When a neutral Pd antisite on the Mg site in SrMgPdSi2 (strontium magnesium palladium silicide) (I-4m2) (25-atom cell, chemical potentials of the pure elements) is calculated with DFT-r2SCAN, the energy of formation is -0.72 eV.
When a neutral missing Br atom (site 4 of 4) in ferroelectric alpha-ZnK2Br4 (28-atom cell, chemical potentials of the pure elements) is calculated with DFT-r2SCAN, the energy of formation is 3.61 eV.